hcp Li was studied in PBE+D3, where its DOS within ~0.2 eV of E$_{F}$ equals 0.478 states/eV per atom and its Fermi-surface average of v$_{F}$ equals 7.605 10⁵ m/s. Within DFT (PBE), trigonal PtZnSn$_{2}$ intermetallic [#164] is found to have a DOS within ~0.2 eV of E$_{F}$ of 0.411 states/eV per atom and a Fermi-surface average of v$_{F}$ of 8.501 10⁵ m/s. Within PBE+rVV10L, cubic RuNi$_{2}$Ge (ruthenium nickel germanide) [#225] is found to have a DOS within ~0.2 eV of E$_{F}$ of 1.321 states/eV per atom and a Fermi-surface average of v$_{F}$ of 1.683 10⁵ m/s. Within LAK, tetragonal TiRuNiAl intermetallic [#99] is found to have a DOS within ~0.2 eV of E$_{F}$ of 0.307 states/eV per atom. tetragonal Ni4 Se1 Te3 [#99] was studied in DFT-LDA, where its DOS within ~0.2 eV of E$_{F}$ equals 0.877 states/eV per atom, its shear modulus (VRH average) equals 27.50 GPa and its Young's modulus (Voigt–Reuss–Hill average) equals 70.99 GPa. tetragonal Cd$_{2}$CrO$_{4}$ (cadmium chromium oxide) [#139] (under 15 GPa pressure) was studied in r2SCAN meta-GGA, where its DOS within ~0.2 eV of E$_{F}$ equals 0.287 states/eV per atom, its spin polarization ratio near the Fermi energy equals 99.96 % and its largest atomic spin magnetic moment equals 1.953 Bohr magnetons. hexagonal Sc$_{2}$GaBi$_{3}$ intermetallic [#187] ((11$\bar{2}$0) in-plane biaxial strain of -2.25%) was studied in DFT (PBE), where its DOS within ~0.2 eV of E$_{F}$ equals 0.574 states/eV per atom, its energy difference ΔE with respect to the unstrained lattice equals 3.114 meV per atom and its average in-plane stress (tensile positive) equals -0.873 GPa. tetragonal Fe$_{2}$ZrSi$_{2}$ (iron zirconium silicide) [#139] was studied in DFT (PBEsol), where its DOS within ~0.2 eV of E$_{F}$ equals 0.759 states/eV per atom. rhombohedral LaNiO$_{3}$ (lanthanum nickel oxide) [#167] was studied in DFT (PBE), where its DOS within ~0.2 eV of E$_{F}$ equals 0.380 states/eV per atom. MnCdO2 [P4/mmm] (on the lattice of MgCdO2) was studied in RPBE, where its DOS within ~0.2 eV of E$_{F}$ equals 0.106 states/eV per atom, its spin polarization ratio near the Fermi energy equals 85.05 % and its largest atomic spin magnetic moment equals 4.394 Bohr magnetons. Within DFT (PBEsol), monoclinic PdNi$_{3}$Si$_{4}$ (palladium nickel silicide) [#6] (-2% [001] uniaxial strain) is found to have a DOS within ~0.2 eV of E$_{F}$ of 0.265 states/eV per atom, an energy difference ΔE with respect to the unstrained lattice of 2.385 meV per atom and an applied uniaxial stress (σ > 0 for tension) of -3.021 GPa. Within DFT (PBEsol), bcc Ag is found to have a DOS within ~0.2 eV of E$_{F}$ of 0.279 states/eV per atom, a Fermi-surface average of v$_{F}$ of 13.75 10⁵ m/s, an elastic stiffness c11 of 110.1 GPa, an elastic stiffness c12 of 120.6 GPa and an elastic stiffness c44 of 69.05 GPa.